DFT results

compound  case  functional  remark  standard reduction potential E° versus the standard hydrogen electrode [V]
aqueous half-reaction [Cu(NO2)(H2O)5]⁺ + e⁻ ⇌ [Cu(NO2)(H2O)3] + 2 H2O  ligand, in any protonation state: nitrite  LC-ωPBE-D3(BJ)/SMD//B3LYP-D4 with no outer waters and a literature proton hydration energy  the same calculation in ωB97M-V/SMD missed its lab check; the method's mean absolute error on like measurements is 0.44 V  0.70